Simulation summary

compound & system & functional & remark & isotropic hyperfine parameter a for zirconium-91 [MHz] \\
\hline
m-ZrO$_{2}$ & La$_{Zr}$-Ti$_{Zr}$ associate, charge 0, spin 1/2, about C1 symmetry, nucleus: Zr with 7 O at 2.02 to 2.36 Å, 2.18 Å from the atom with the most spin & r2SCAN on HSE06 geometries & a lower, rearranged state exists; the isotropic part is numerically unsure by about 3 MHz; the isotropic part lacks core polarization; in a test radical the isotropic part was over 25% off the all-electron value & 11.1 \\